Computed values

crystal, space group, functional, result, experimental value
V2Co3Ga3, "Immm, no. 71", r2SCAN, ρλ along the worst axis 143 ×10⁻¹⁶ Ω m², -
tin monosulfide, "Fddd, no. 70", r2SCAN+rVV10 shifted to the HSE06 gap, RI at 589 nm (along a) 4.15; index of refraction for b-polarized light (589 nm) 4.08; refractive index at 589 nm for light polarized along c 5.22, "SnS (orthorhombic): refractive index 3.6 (single crystal, infrared, extrapolated to zero wavelength, excluding lattice and free-carrier parts, infrared reflection)"
LaBi3Mn4O12, "Pm, no. 6", r2SCAN+U, energy above the convex hull 27 meV atom⁻¹; crystal density 7.99 g cm⁻³; ΔHf (incl. SOC) -1.931 eV/atom, -
ZnBeSe2, "P-4m2, no. 115", r2SCAN shifted to the HSE06 gap, n(E ⊥ c) at 589 nm 2.50; refractive index at 589 nm for light polarized along c 2.53, -
Sc5MgCu4, "P4/mmm, no. 123", r2SCAN, reflectivity at 450 nm 32 %; reflectivity at 550 nm 49 %; reflectivity at 633 nm 53 %; reflectivity at 650 nm 54 %, -
nickel cobalt sulfide, "P4_122, no. 91", r2SCAN, E_f -0.50 eV/atom, -
C9H11CdCl2NO6, "P-1, no. 2", r2SCAN+rVV10, energy above the convex hull 185 meV atom⁻¹; E_coh 4.63 eV/atom; crystal density 2.15 g cm⁻³, -
SmPdAl, "Pnma, no. 62", r2SCAN, average Bader charge of Sm 1.43 e; average Bader charge of Pd -2.27 e; average Bader charge of Al 0.84 e, -
SrFeZnP, "P4/nmm, no. 129", r2SCAN+rVV10, ħω_p 4.05 eV; square root of the mean-square Fermi velocity 5.38 ×10⁵ m/s; resistivity–mean free path product (ρλ) 20.7 ×10⁻¹⁶ Ω m²; smallest intraband plasma frequency 1.44 eV; highest plasma frequency ωp in any direction 4.85 eV; best-axis ρλ 15.4 ×10⁻¹⁶ Ω m², -
Fe3CoP4, "Pm, no. 6", r2SCAN, shear elastic modulus 142 GPa; modulus of elasticity in tension 340 GPa; ν 0.20; crystal density 6.45 g cm⁻³; bulk modulus 185 GPa; A^U 0.15, -
LaPdPtGa, "P-3m1, no. 164", r2SCAN, EFG tensor eigenvalue Vzz for La -9.95 ×10²¹ V/m²; EFG asymmetry parameter η at the La site 0.00; unsigned quadrupole coupling constant (QCC) of La 49.6 MHz; La NQR frequency ν_NQR (highest line) 10.6 MHz; EFG tensor eigenvalue Vzz for Pd 8.59 ×10²¹ V/m²; EFG asymmetry parameter η at the Pd site 0.00, -
FeAlSb6, C2/m, r2SCAN+rVV10, Bader volume averaged over Fe sites 13.7 Å3; Bader volume averaged over Al sites 9.2 Å3; Bader volume averaged over Sb sites 30.6 Å3, -